Compound	Symmetry	Method	Hole effective mass (harmonic mean over directions) [m₀]	Median optical transition energy [eV]
hexagonal CaO	P6<sub>3</sub>/mmc, No. 194	PBEsol	0.786	8.418